Calculated properties

Formula	Symmetry	Case	Method	Remark	Result	measured
beta-TeO2	Pbca	sheet, 2 layers	PBE+D3(BJ)	-	electron affinity 3.55 eV	-
NbSSe	R3m, No. 160	2D slab, 2 layers	PBE	doubtful	work function 5.63 eV	-
Ga3Al2As3Sb2 (1 0 0) surface	I-4m2, No. 119	6.3 Å film	LDA	doubtful: it includes the strain energy of another functional's geometry	surface energy 0.79 J/m²	-
CoNi3Si8	Pmmm, No. 47	arsenic-for-silicon substitution (next to 4 Ni), 1 in 16	PBEsol	-	lattice constant a 3.810 Å; lattice constant b 5.399 Å; lattice constant c 7.613 Å; mean distance from the doped site to its 4 nearest neighbours 2.380 Å; change in volume per atom 2.017 %	-
ε-Ag3Sn (1 0 0) surface	-	4.8 Å film	MACE-MPA-0 (machine-learned potential)	-	surface energy 0.55 J/m²	-
Li4Cd2SiGeO8	C2, No. 5	-	LDA	-	mean electron mass 0.44 electron masses	-
Pd5InP	P4/mmm, No. 123	-	r2SCAN	-	lattice constant a 3.954 Å; lattice constant c 6.968 Å	a = 3.928, c = 6.917 Å (tetragonal)
WZ GaAs	-	iron-for-gallium substitution, 1 in 18	HSE06	doubtful: the step to a band edge, which was taken from another method's bands, may not hold here	computed widest gap near the Fermi level 0.435 eV; computed gap between filled and empty levels 0.435 eV	undoped GaAs (F-43m): band gap 1.4 eV (300 K)